{"formula": "monoclinic ZrO2", "sg": "P21/c, No. 14", "case": "(Ca_Zr + F_O) complex, charge 0, spin 1/2, on the O site with 3 Zr at a mean 2.09 Å, about C1 symmetry, nucleus: Zr with 7 O at 1.99 to 2.35 Å, 2.14 Å from the atom with the most spin", "xc": "hybrid DFT (HSE06)", "remark": "this charge is never the stable one; the isotropic part lacks core polarization", "axial hyperfine parameter b of ⁹¹Zr (defined by A∥ = a + 2b) [MHz]": -1.90}
{"formula": "zircon-type ZrSiO4", "case": "(V_O + V_Si) complex, charge -3, spin 1/2, about Cs symmetry, nucleus: Zr with 7 O at 2.14 to 2.30 Å, with the most spin", "xc": "PBEsol on HSE06 geometries", "remark": "hardly checked against measurements for such a metal; the orbital term is left out, and may be large; the isotropic part lacks core polarization", "axial hyperfine parameter b of ⁹¹Zr (defined by A∥ = a + 2b) [MHz]": -19.9}
{"formula": "ordered Hf0.5Zr0.5O2", "sg": "Pc, No. 7", "case": "(F_O + La_Hf) complex, polar orthorhombic phase, Hf and Zr in alternate (001) planes, charge +1, spin 1/2, on the O site with 1 Hf and 2 Zr at a mean 2.11 Å, about C1 symmetry, nucleus: Zr with 7 O at 2.02 to 2.29 Å, 4.02 Å from the atom with the most spin", "xc": "r2SCAN on HSE06 geometries", "remark": "a lower, rearranged state exists; the isotropic part lacks core polarization; in a test radical the isotropic part was over 25% off the all-electron value", "axial hyperfine parameter b of ⁹¹Zr (defined by A∥ = a + 2b) [MHz]": -5.71}
{"formula": "alpha-quartz SiO2", "sg": "P3221, No. 154", "case": "(Zr_Si + O_i) complex, charge +1, spin 1/2, about C1 symmetry, nucleus: Zr with 6 O at 1.89 to 2.52 Å, part of the defect, 2.32 Å from the atom with the most spin", "xc": "r2SCAN on HSE06 geometries", "remark": "the isotropic part lacks core polarization; in a test radical the isotropic part was over 25% off the all-electron value", "axial hyperfine parameter b of ⁹¹Zr (defined by A∥ = a + 2b) [MHz]": -0.35}